Formula, Space group, Case, Method, Remark, Specific surface energy [J/m²], measured
PtRh2Ir, #123, "(110)-oriented surface, 7.6 Å thick layer", TM, doubtful: it includes the strain energy of another functional's geometry, 3.08, -
HfGeS, #129, "(100)-oriented surface, 9.0 Å thick layer", PET-OMAD-S (machine-learned potential), -, 1.33, -
AuHfN, #59, "(100)-oriented surface, 9.2 Å thick layer", DFT-LDA, doubtful: it includes the strain energy of another functional's geometry, 1.89, -
AgYS2, #113, "(001)-oriented surface, 16.3 Å thick layer", optB86b-vdW, doubtful: it includes the strain energy of another functional's geometry, 0.74, -
hexagonal close-packed Sn, -, "(11-20)-oriented surface, 8.4 Å thick layer", vdW-DF2, doubtful: it includes the strain energy of another functional's geometry, 0.28, Sn (phase not stated): mean surface energy 0.68 J/m² (at melting point)
In4MgCa3, #123, "(110)-oriented surface, 13.1 Å thick layer", HSE06 hybrid DFT, doubtful: it includes the strain energy of another functional's geometry, 0.58, -
InLa8Mg2, #12, "(110)-oriented surface, 10.4 Å thick layer", DFT (PBEsol), -, 0.93, -
Pb4MgSe5, #12, "(100)-oriented surface, 18.3 Å thick layer", HISS+SOC, doubtful: it includes the strain energy of another functional's geometry, 0.28, -
Cu3ZrHf, #63, "(001)-oriented surface, 8.4 Å thick layer", PET-MAD-S 1.6 (machine-learned potential), -, 1.96, -
ZrMgSb, #139, "(001)-oriented surface, 22.1 Å thick layer", LDA (VWN), doubtful: it includes the strain energy of another functional's geometry, 0.68, -
CoNi2Cu, R-3m, "(11-20) surface, 4.9 Å film", HSE06 hybrid DFT, doubtful: it includes the strain energy of another functional's geometry, 1.53, -
Zn6S5Se, #5, "(100)-oriented surface, 5.7 Å thick layer", HSE12, doubtful: it includes the strain energy of another functional's geometry, 0.52, -
L12 TiPd3, Pm-3m, "(311) surface, 4.7 Å film", EAM (force field), -, 1.64, -
Ni2Co2Fe, #160, "(11-20)-oriented surface, 4.9 Å thick layer", DFT-LDA, doubtful: it includes the strain energy of another functional's geometry, 3.28, -
Al2CoY, #63, "(001)-oriented surface, 3.5 Å thick layer", MACE-MPA-0 (machine-learned potential), -, 1.54, -
CoPt5, P-62m, "(10-10) surface, 8.2 Å film", r2SCAN meta-GGA, -, 2.00, -
Ag6Sr2Ba, #191, "(10-10)-oriented surface, 7.1 Å thick layer", DFT (PBEsol), -, 0.77, -
CsMgI3, P63/mmc, "(10-10) surface, 7.0 Å film", HSE06 hybrid DFT, -, 0.06, -
Ir2PdNi, R-3m, "(11-20) surface, 5.4 Å film", vdW-DF-cx, doubtful: it includes the strain energy of another functional's geometry, 3.26, -
AgKF3, #62, "(100)-oriented surface, 9.2 Å thick layer", r2SCAN+rVV10, -, 0.40, -
Ti2Zn5Si, Pbam, "(100) surface, 13.7 Å film", rev-vdW-DF2, doubtful: it includes the strain energy of another functional's geometry, 2.02, -
Ag2CaBa2S4, #12, "(010)-oriented surface, 4.0 Å thick layer", r2SCAN+SOC, doubtful: it includes the strain energy of another functional's geometry, 0.51, -
Pt2Cu, Cmcm, "(001) surface, 7.7 Å film", MEAM (force field), -, 2.09, -
PtTi, #62, "(001)-oriented surface, 8.2 Å thick layer", TM, doubtful: it includes the strain energy of another functional's geometry, 2.47, -
L12 SnPt3, -, "(111)-oriented surface, 9.3 Å thick layer", WC, doubtful: it includes the strain energy of another functional's geometry, 1.48, -
AgPdZr4, #123, "(110)-oriented surface, 9.3 Å thick layer", r2SCAN meta-GGA, -, 1.82, -
RuTiO3, #11, "(110)-oriented surface, 10.8 Å thick layer", rev-vdW-DF2, doubtful: it includes the strain energy of another functional's geometry, 1.21, -
InGa4PAs4, R3m, "(11-20) surface, 8.1 Å film", PET-OMat-S+D3(BJ) (machine-learned potential), -, 0.74, -
VTiGe, #62, "(001)-oriented surface, 4.0 Å thick layer", PET-MAD-S 1.6 (machine-learned potential), -, 2.48, -
CrKS2, #164, "(11-20)-oriented surface, 5.4 Å thick layer", DFT (PBEsol), -, 0.62, -
Ga3NAsSb, #44, "(100)-oriented surface, 5.6 Å thick layer", HSE06 hybrid DFT, doubtful: it includes the strain energy of another functional's geometry, 0.51, -
Fe2CoNi4, R3m, "(11-20) surface, 3.7 Å film", MEAM (force field), -, 2.10, -